Calculated properties

| Crystal | Space group | Method | Harmonic mean of the directional hole effective masses [m0] |
|---|---|---|---|
| PbGe3SSe3 | R3m | DFT (r2SCAN) | 0.180 |